| compound | case | theory | remark | result |
|---|---|---|---|---|
| clean (100)-oriented TiN surface | bis(ethylcyclopentadienyl)ruthenium adsorbed on a full inhibitor layer of hexafluoroacetylacetone (enol) (bound by Hhfac → C5HO2F6* + ½ H2; 2.8 per nm²), at a gas pressure of 10 Pa, in a 1.78 nm² simulation cell | transition-state theory on rev-vdW-DF2//r2SCAN+rVV10 | not checked against measurements; its electronic state is in doubt; with estimated vibrations | log10 of the equilibrium fractional coverage by the intact molecule at 250 °C, ignoring reactions -10.3 |
| Ni(CH3CH(CH3)NC(CH2)NCH(CH3)CH3)* → Ni* + CH3CH(CH3)NC(CH2)NCH(CH3)CH3* on Ni/Si-terminated NiSi(111) | - | rev-vdW-DF2 | - | nickel-nitrogen distance in the activated complex (bond being broken) 2.59 Å; abs(ν_imag) at the TS, rigid slab 56 cm^-1; Bader charge on the adsorbate in the transition state (net) -1.51 e; zero-point vibrational energy correction to the forward reaction barrier -0.03 eV |